We ran PBEsol on hexagonal rubidium orthoarsenate (Rb3AsO4) in P63 and found that its elastic tensor component C33 is 16.54 GPa, its elastic tensor component C44 is 7.22 GPa, its ν_VRH is 0.334, its polycrystalline P-wave velocity is 2.128 km s⁻¹, its transverse elastic wave velocity in the polycrystal is 1.063 km s⁻¹ and its Debye temperature derived from elastic moduli is 119.8 K.

When tetragonal potassium wolframate (K2WO4) in I-42m is calculated with HSE12, the elastic tensor component C33 is 19.71 GPa, the elastic tensor component C44 is 4.06 GPa, the ν_VRH is 0.390, the polycrystalline P-wave velocity is 2.866 km s⁻¹, the transverse elastic wave velocity in the polycrystal is 1.217 km s⁻¹ and the Debye temperature derived from elastic moduli is 138.2 K.